Calculated properties

Crystal	Case	Method	Remark	Result
bare Ti-terminated TiN(111)	etch step SF6(g) → 6 F (each on 3 Ti) + S (on 3 Ti) (SF6 breaking its S-F bond), 0.93 nm² surface cell	r2SCAN+rVV10	its electronic state is in doubt; r2SCAN+rVV10's magnetism here may be an artefact	zero-point correction to the adsorption energy before reaction -0.02 eV
hydroxylated monoclinic HfO2(-111), with 2.3 terminal OH and 2.3 bridging OH per nm²	reaction O-H* + Fe(iPr-amd)2 → O-Fe(iPr-amd)* + HiPr-amd (first ligand exchange; iPr-amd = N,N'-diisopropylacetamidinato), 1.31 nm² cell	r2SCAN+rVV10	-	zero-point energy correction to the adsorption energy before reaction -0.01 eV; zero-point correction to ΔE<sub>rxn</sub>, from the separated reactants to the separated products 0.05 eV
otherwise H-terminated 4H-SiC(000-1) with bilayer steps	reaction Si2H6(g) → SiH3* + SiH3* (dissociative adsorption; SiH3 goes to the C atom and SiH3 to the Si atom) at an atom of a step's edge and the lower terrace's nearest (bare Si and bare C), 2.62 nm² surface cell	r2SCAN+rVV10	-	zero-point energy correction to the adsorption energy before reaction -0.01 eV; zero-point vibrational energy (ZPVE) correction to the reaction energy of the product relative to the separated reactants 0.16 eV
CaF<sub>2</sub>(111) slab	ligand transfer F* + Hhfac → hfac* + HF, which hands hfac to a top Ca atom (originally bonded to 7 F), 1.52 nm² surface cell	r2SCAN+rVV10	-	zero-point correction to the adsorption energy before reaction 0.03 eV; change in zero-point energy from the separated reactants to the separated products -0.09 eV